DFT results

O diffusion into the Pd(111) surface (3 O adatoms per cell (5.0 per nm²), the least tightly bound one going from its lowest-energy adsorbed state to its lowest-energy absorbed state up to 2.15 Å deep, the rest staying on the surface) was studied in rev-vdW-DF2 (remark: not checked against measurements), where its overall barrier (without zero-point energy) equals 1.20 eV, its zero-point correction to the barrier equals 0.01 eV and its rate prefactor (300 °C) equals 4.6e+12 s⁻¹.
subsurface N migration toward the (111) surface of Mo (adsorbate density 5.8 N nm⁻² (3/cell), subsurface-to-surface path of the weakest-bound atom between its lowest-energy sites, initial depth up to 2.15 Å, remaining adsorbates on the surface) was studied in r2SCAN+rVV10 on rescaled rev-vdW-DF2 geometries (remark: not checked against measurements), where its overall barrier (without zero-point energy) equals 1.51 eV.
Within RPBE//r2SCAN+rVV10, the reaction O-Ti(NMe2)3* + H2O → O-Ti(NMe2)2(OH)* + HNMe2 (co-reactant's ligand exchange; following O-H* + Ti(NMe2)4 → O-Ti(NMe2)3* + HNMe2; the grafted Ti is bonded to two O and one OH of the surface) on amorphous Ta2O5 with 4.7 OH per nm² (1.27 nm² cell) (remark: r2SCAN+rVV10 missed its lab check on barriers; a barrierless path may exist; a higher saddle may lie on the way; a lower path may exist; one patch of a glass that a learned potential made; other bonds change too; the path ends above the lowest product, and the step's own rise may be far lower) is found to have an overall barrier (largest rise from any state to a later one, desorption included) of 0.00 eV.
Within r2SCAN+rVV10 on rescaled rev-vdW-DF2 geometries, inward diffusion of O at the Si-terminated MnP-type RhSi(011) surface (axes b < a < c, the most weakly bound atom of an adsorbed layer of 5.1 O atoms/nm² (4 per cell), with the others left on the surface, from its most stable site on the surface to that up to 2.15 Å deep) (remark: not checked against measurements; metastable, as a structure with a displaced host atom lies lower; the saddle leads to a state with a displaced host atom) is found to have an overall barrier (without zero-point energy) of 2.01 eV.
Within rev-vdW-DF2, O diffusion into the Ru(10-11) surface (7 O adatoms per cell (10.6 per nm²), the least tightly bound one going from its lowest-energy adsorbed state to its lowest-energy absorbed state up to 2.15 Å deep, the rest staying on the surface) (remark: not checked against measurements) is found to have an overall barrier (without zero-point energy) of 2.61 eV, a zero-point correction to the barrier of 0 eV and a rate prefactor (300 °C) of 3.9e+12 s⁻¹.
inward diffusion of B at the W(100) surface (1.2 B atoms/nm², from its most stable site up to 2.15 Å deep to that 2.15 to 4.3 Å deep) was studied in RPBE on rescaled rev-vdW-DF2 geometries (remark: not checked against measurements; a host atom moved far off its site; a lower route may have been missed), where its overall barrier (without zero-point energy) equals 3.24 eV.
Within rev-vdW-DF2//r2SCAN+rVV10, the reaction H(g) + Cl* → HCl(g) (abstraction by a radical) at a surface C atom on otherwise H-passivated C(110) diamond surface (co-adsorbed H on an adjacent C, slab supercell with 1.07 nm² surface area per side) (remark: r2SCAN+rVV10 missed its lab check on barriers; no saddle was found) is found to have an overall barrier (largest rise from any state to a later one, desorption included) of 0.20 eV.
The ligand transfer F* + BBr3 → Br* + BFBr2, which hands Br to the added Al atom (originally bonded to 5 F) on α-AlF₃(01-12) plus one AlF₃ unit (in-plane supercell area: 1.92 nm2) was studied in RPBE//r2SCAN+rVV10 (remark: r2SCAN+rVV10 missed its lab check on barriers; a more strongly bound state lies off this path; the barrier may be largely the molecule's release from another site), where its overall barrier (largest rise from any state to a later one, desorption included) equals 0.80 eV.